Q: What does r2SCAN give for a neutral O vacancy in Al5Ge2O4(AsO4)5 in P1?
A: The change of the net moment by a vacancy is 0.00 μB.

Q: What does r2SCAN give for neutral $\mathrm{V_{In}}$ in orthorhombic Na$_5$InO$_4$ in Pmmn?
A: The change of the net moment by a vacancy is 1 μB.

Task: estimate the r2SCAN result for neutral $\mathrm{V_{O}}$ in tetragonal Ra$_2$FeNbO$_6$ in I4/mmm.
Answer: change of the net moment by a vacancy 0.00 μB

Task: estimate the r2SCAN result for a neutral Ti vacancy in TiPt3 in I4/mmm.
Answer: change of the net moment by a vacancy 0.00 μB

Q: What does r2SCAN give for neutral $\mathrm{V_{Ca}}$ in monoclinic CaAl$_2$O$_4$ in P2$_1$/m?
A: The change of the net moment by a vacancy is 0.00 μB.

Q: What does r2SCAN+U give for a neutral V_{O} center in double perovskite Ba2CoWO6?
A: The change of the net moment by a vacancy is 2 μB.

Task: estimate the r2SCAN result for neutral $\mathrm{V_{O}}$ in calcium-ferrite-type CaGa$_2$O$_4$.
Answer: change of the net moment by a vacancy 0.00 μB

Q: What does r2SCAN+U give for neutral $\mathrm{V_{O}}$ in monoclinic CuCr$_2$O$_7$ in C2/c?
A: The change of the net moment by a vacancy is 2 μB.

Q: What does r2SCAN give for neutral $\mathrm{V_{O}}$ in rhombohedral LiBiO$_3$ in R3c?
A: The change of the net moment by a vacancy is 0.00 μB.

Task: estimate the r2SCAN+U result for neutral $\mathrm{V_{O}}$ in orthorhombic Ba$_2$CuFeO$_5$ in Pmmm.
Answer: change of the net moment by a vacancy -0.31 μB

Task: estimate the r2SCAN+rVV10 result for neutral $\mathrm{V_{Cd}}$ in defect chalcopyrite CdAl$_2$Se$_4$.
Answer: change of the net moment by a vacancy 2 μB

Task: estimate the r2SCAN+U result for neutral $\mathrm{V_{O}}$ in trigonal Bi$_2$MnO$_6$ in P$\bar{3}$1c.
Answer: change of the net moment by a vacancy 0.00 μB

Task: estimate the r2SCAN result for neutral $\mathrm{V_{N}}$ in theta-TaN.
Answer: change of the net moment by a vacancy 0.00 μB

Task: estimate the r2SCAN result for neutral $\mathrm{V_{Cd}}$ in rhombohedral K$_4$CdAs$_2$ in R$\bar{3}$m.
Answer: change of the net moment by a vacancy 0.00 μB

Q: What does r2SCAN give for neutral $\mathrm{V_{Al}}$ in orthorhombic Cs$_2$Al$_2$Si$_3$O$_{10}$ in Fdd2?
A: The change of the net moment by a vacancy is 1 μB.

Q: What does r2SCAN+rVV10 give for a neutral S vacancy in Bi2Zr2S7 in R-3m?
A: The change of the net moment by a vacancy is 0.00 μB.

Q: What does PBEsol give for a neutral Si vacancy in NaSiBO4 in I-4?
A: The change of the net moment by a vacancy is 0.00 μB.

Q: What does r2SCAN+rVV10 give for a neutral Se vacancy in chalcopyrite CuGaSe2 in I-42d?
A: The change of the net moment by a vacancy is 0.00 μB.

Q: What does r2SCAN give for neutral $\mathrm{V_{Al}}$ in tetragonal LiAlO$_2$ in I4$_1$/amd?
A: The change of the net moment by a vacancy is 2.98 μB.

Task: estimate the r2SCAN result for neutral $\mathrm{V_{Ni}}$ in L21 ScNi$_2$Ga.
Answer: change of the net moment by a vacancy 0.00 μB

Q: What does r2SCAN give for neutral $\mathrm{V_{Zn}}$ in rhombohedral Pt$_5$Cu$_3$Zn$_2$ in R$\bar{3}$m?
A: The change of the net moment by a vacancy is 0.00 μB.

Q: What does r2SCAN give for neutral $\mathrm{V_{O}}$ in monoclinic BaCuB$_2$O$_5$ in C2?
A: The change of the net moment by a vacancy is -2 μB.

Task: estimate the r2SCAN result for neutral $\mathrm{V_{O}}$ in orthorhombic Ag$_2$SbTeO$_7$ in Imma.
Answer: change of the net moment by a vacancy -1.98 μB

Q: What does r2SCAN+rVV10 give for neutral $\mathrm{V_{Br}}$ in vacancy-ordered double perovskite Rb$_2$SnBr$_6$ in Fm$\bar{3}$m?
A: The change of the net moment by a vacancy is 0.75 μB.

Q: What does r2SCAN give for neutral $\mathrm{V_{O}}$ in monoclinic AcAsO$_4$ in P2$_1$/c?
A: The change of the net moment by a vacancy is 0.00 μB.

Task: estimate the r2SCAN+U result for neutral $\mathrm{V_{O}}$ in triclinic Hg$_2$CrO$_5$ in P$\bar{1}$.
Answer: change of the net moment by a vacancy 0.00 μB

Q: What does r2SCAN+U give for a neutral O vacancy in delafossite CuFeO2 in R-3m?
A: The change of the net moment by a vacancy is 0.00 μB.

Task: estimate the r2SCAN+U result for a neutral O vacancy in 2H-BaCoO3 in P63/mmc.
Answer: change of the net moment by a vacancy 2 μB

Q: What does r2SCAN+rVV10 give for a neutral S vacancy in NiHf2S6 in P-3m1?
A: The change of the net moment by a vacancy is 2 μB.

Q: What does r2SCAN give for neutral $\mathrm{V_{B}}$ in tetragonal LiBO$_2$ in I$\bar{4}$2d?
A: The change of the net moment by a vacancy is 3 μB.